First-principles data

Q: What does optB88-vdW//rev-vdW-DF2 give for the reaction Mo(NH2)F2* → Mo(NH)F2* + H* on Mo/N-terminated β-Mo2N(001) (remark: the same calculation in rev-vdW-DF2 missed its lab check)?
A: The forward activation barrier from the adsorbed reactant is 1.17 eV.

Task: estimate the ωB97X-D3(BJ) result for gaseous ReO(NH2)⁻ (doublet, anion of: amidooxorhenium) (remark: a ground state's spin is unsure).
Answer: R_Re–O 1.704 Å, R_Re–N 1.965 Å and angle N-Re-O 151 deg